First-principles data

- Rb2Sn2Ge2O7 (P-3m1): r2SCAN average electron effective mass 0.62 m_e
- trigonal NiRhF6 (P312): r2SCAN+U average electron effective mass 13.00 m_e